Simulation summary

According to r2SCAN+rVV10, NaGdBr3Cl [P-1] has a Na capacity of the first oxidation step of 59 mAh/g and a theoretical Na capacity of the first reduction plateau of 20 mAh/g.
According to r2SCAN+rVV10, rhombohedral Na8O6Sn [R-3, #148] has a Na capacity of the first oxidation step of 202 mAh/g and a theoretical Na capacity of the first reduction plateau of 134 mAh/g.